Calculated properties

Within LAK on r2SCAN geometries, an O atom (of a hydroxyl; neighbours In at 2.19 Å (which has 6 O), In at 2.20 Å (6 O), Zn at 2.27 Å (4 O); H at 0.981 Å; 0.98 Å from the defect) at interstitial H (charge +1; as a hydroxyl; nearest metals In at 2.6 Å, In at 2.6 Å, Zn at 2.8 Å, Ga at 3.0 Å and Ga at 3.0 Å) in amorphous InGaZnO4 of low density (5.53 g/cm³) (remark: such values missed their lab check; a learned potential made the glass) is found to have a ¹⁷O quadrupolar coupling constant C_Q of -5.87 MHz and an electric-field-gradient (EFG) asymmetry η of 0.42.